Computed values

At the r2SCAN+rVV10 level, a random alloy of Bi1.267Sb0.733Te3 (space group R-3m) shows a mean nearest-neighbor Bi–Te bond distance of 3.15 Å and a mean nearest-neighbor Sb–Te bond distance of 3.10 Å.
At the r2SCAN+U level, a random alloy of NiTi0.5Mn0.5O3 (space group R-3) shows a mean nearest-neighbor Ti–O bond distance of 1.97 Å and a mean nearest-neighbor Mn–O bond distance of 1.91 Å.
According to r²SCAN, a chemically disordered alloy of Pb0.75Fe0.25Pt3 (space group Pm-3m) has a mean nearest-neighbor Fe–Pt bond distance of 2.78 Å and a mean nearest-neighbor Pb–Pt bond distance of 2.89 Å.
At the r2SCAN+rVV10 level, a chemically disordered alloy of Pt0.238Hf0.762Se2 (space group P-3m1) shows a mean nearest-neighbor Hf–Se bond distance of 2.67 Å and a mean nearest-neighbor Pt–Se bond distance of 2.55 Å.
At the r2SCAN+rVV10 level, a chemically disordered alloy of Mg0.514Cd0.486Te (space group F-43m) shows a mean nearest-neighbor Cd–Te bond distance of 2.82 Å and a mean nearest-neighbor Mg–Te bond distance of 2.79 Å.
At the r²SCAN level, a chemically disordered alloy of Co0.5Ni0.5Al (space group Pm-3m) shows a mean nearest-neighbor Ni–Al bond distance of 2.48 Å and a mean nearest-neighbor Co–Al bond distance of 2.47 Å.
According to r2SCAN+rVV10, a chemically disordered alloy of Cd0.257Pb0.743Te (space group Fm-3m) (remark: The semilocal gap was 0.16 eV narrower at other k-points than at the end members' valleys, so the gap is too wide by about that) has a mean nearest-neighbor Pb–Te bond distance of 3.23 Å and a mean nearest-neighbor Cd–Te bond distance of 3.09 Å.
According to r2SCAN+rVV10, a chemically disordered alloy of PtS1.257Se0.743 (space group P-3m1) has a mean nearest-neighbor Pt–Se bond distance of 2.50 Å and a mean nearest-neighbor Pt–S bond distance of 2.40 Å.
At the r2SCAN+rVV10 level, a chemically disordered alloy of Pb0.139Cd0.861Se (space group P63mc) shows a mean nearest-neighbor Cd–Se bond distance of 2.65 Å and a mean nearest-neighbor Pb–Se bond distance of 2.91 Å.
According to r²SCAN, a random alloy of Ba2V0.5As1.5O7 (space group P-1) has a mean nearest-neighbor V–O bond distance of 1.72 Å and a mean nearest-neighbor As–O bond distance of 1.70 Å.
At the r2SCAN+U level, a random alloy of Fe0.5Al0.5BO3 (space group R-3c) shows a mean nearest-neighbor Fe–O bond distance of 2.03 Å and a mean nearest-neighbor Al–O bond distance of 1.94 Å.
At the r2SCAN+rVV10 level, a chemically disordered alloy of Cr0.267Ge0.733Te (space group R3m) shows a mean nearest-neighbor Ge–Te bond distance of 2.97 Å and a mean nearest-neighbor Cr–Te bond distance of 2.88 Å.
At the r2SCAN+rVV10 level, a random alloy of Pb0.743Ca0.257Te (space group Fm-3m) shows a mean nearest-neighbor Pb–Te bond distance of 3.24 Å and a mean nearest-neighbor Ca–Te bond distance of 3.20 Å.
According to r²SCAN, a chemically disordered alloy of Al1.5Ga0.5O3 (space group C2/m) has a mean nearest-neighbor Ga–O bond distance of 1.93 Å and a mean nearest-neighbor Al–O bond distance of 1.86 Å.
At the r²SCAN level, a chemically disordered alloy of Sn0.5Fe0.5Pt3 (space group Pm-3m) shows a mean nearest-neighbor Fe–Pt bond distance of 2.77 Å and a mean nearest-neighbor Sn–Pt bond distance of 2.83 Å.
At the r²SCAN level, a random alloy of CaSn0.25Rh0.75O3 (space group Pnma) shows a mean nearest-neighbor Sn–O bond distance of 2.05 Å and a mean nearest-neighbor Rh–O bond distance of 2.01 Å.
At the r2SCAN+U level, a chemically disordered alloy of VFeO3 (space group R-3c) shows a mean nearest-neighbor V–O bond distance of 2.02 Å and a mean nearest-neighbor Fe–O bond distance of 2.04 Å.
According to r2SCAN+rVV10, a chemically disordered alloy of As2S2.625O0.375 (space group P21/c) has a mean nearest-neighbor As–S bond distance of 2.27 Å and a mean nearest-neighbor As–O bond distance of 1.81 Å.
At the r²SCAN level, a chemically disordered alloy of Sn0.067C0.933 (space group Fd-3m) (remark: Its mixing energy is beyond any such alloy's, so the calculation probably failed) shows an average NN distance d(C–C) of 1.61 Å, a mean nearest-neighbor C–Sn bond distance of 1.96 Å and an average NN distance d(Sn–Sn) of 2.35 Å.
According to r2SCAN+rVV10, a random alloy of Hf0.619Pt0.381Se2 (space group P-3m1) has a mean nearest-neighbor Hf–Se bond distance of 2.66 Å and a mean nearest-neighbor Pt–Se bond distance of 2.54 Å.
According to r²SCAN, a random alloy of GdLaSn2O7 (space group Fd-3m) has a mean nearest-neighbor Gd–O bond distance of 2.48 Å and a mean nearest-neighbor La–O bond distance of 2.54 Å.
At the r2SCAN+U level, a chemically disordered alloy of Fe0.25Zn0.75Cr2O4 (space group Fd-3m) shows a mean nearest-neighbor Zn–O bond distance of 1.97 Å and a mean nearest-neighbor Fe–O bond distance of 2.00 Å.
According to r²SCAN, a chemically disordered alloy of CuGa0.5In0.5Se2 (space group I-42d) has a mean nearest-neighbor In–Se bond distance of 2.61 Å and a mean nearest-neighbor Ga–Se bond distance of 2.45 Å.
According to r2SCAN+rVV10, a chemically disordered alloy of SnTe0.25S0.75 (space group Pnma) has a mean nearest-neighbor Sn–S bond distance of 2.65 Å and a mean nearest-neighbor Sn–Te bond distance of 2.94 Å.
According to r²SCAN, a chemically disordered alloy of Zn0.767Hf0.233Rh (space group Pm-3m) has a mean nearest-neighbor Hf–Rh bond distance of 2.68 Å and a mean nearest-neighbor Zn–Rh bond distance of 2.63 Å.
According to r²SCAN, a chemically disordered alloy of Al0.75V0.25B2 (space group P6/mmm) has a mean nearest-neighbor V–B bond distance of 2.36 Å and a mean nearest-neighbor Al–B bond distance of 2.35 Å.
At the r2SCAN+rVV10 level, a random alloy of HgS0.381Te0.619 (space group P3221) shows a mean nearest-neighbor Hg–S bond distance of 2.43 Å and a mean nearest-neighbor Hg–Te bond distance of 2.69 Å.
According to r²SCAN, a random alloy of BaSi0.875Ge0.125O3 (space group P212121) has a mean nearest-neighbor Si–O bond distance of 1.63 Å and a mean nearest-neighbor Ge–O bond distance of 1.76 Å.
According to r²SCAN, a chemically disordered alloy of V0.5Nb1.5CAs (space group P63/mmc) has a mean nearest-neighbor Nb–C bond distance of 2.22 Å and a mean nearest-neighbor V–C bond distance of 2.12 Å.
At the r²SCAN level, a chemically disordered alloy of MnIr0.75Pt0.25 (space group P4/mmm) shows a mean nearest-neighbor Mn–Pt bond distance of 2.68 Å, a mean nearest-neighbor Mn–Ir bond distance of 2.66 Å, an average NN distance d(Pt–Pt) of 2.78 Å, a mean nearest-neighbor Pt–Ir bond distance of 2.77 Å and an average NN distance d(Ir–Ir) of 2.75 Å.
According to r2SCAN+U, a chemically disordered alloy of CaZr0.75V0.25O3 (space group Pnma) has a mean nearest-neighbor V–O bond distance of 1.98 Å and a mean nearest-neighbor Zr–O bond distance of 2.09 Å.
At the r²SCAN level, a chemically disordered alloy of Cu3As0.25Sb0.75Se4 (space group I-42m) shows a mean nearest-neighbor As–Se bond distance of 2.48 Å and a mean nearest-neighbor Sb–Se bond distance of 2.60 Å.